First-principles data

[MACE-MPA-0 (machine-learned potential)] CuGaS2 [P3m1]: Hill shear modulus = 24.97 GPa, Young's modulus E in the Hill approximation = 66.64 GPa, elastic constant C11 = 106.2 GPa, elastic constant C12 = 56.59 GPa, elastic constant C13 = 38.57 GPa, elastic constant C33 = 122.6 GPa
[DFT (PBE)] CoSbO4 [I-4m2], (100) biaxial strain, ε = -1.6%: cell volume per atom = 11.7 Å³/atom